formula & symmetry & system & functional & remark & result \\
\hline
CrSn2TaO8 & Immm & - & r2SCAN+rVV10 & doubtful & directional harmonic mean hole mass ⟨1/m_h*⟩⁻¹ 3.403 m₀ \\
TaTi2SiC4 & P3m1 & -3% biaxial strain in the (10-10) plane & DFT-PBEsol & - & near-Fermi-level density of states (DOS, window half-width ≈ 0.2 eV) 0.268 states/eV per atom; E_strain 22.06 meV per atom; average in-plane stress (tensile positive) -9.466 GPa \\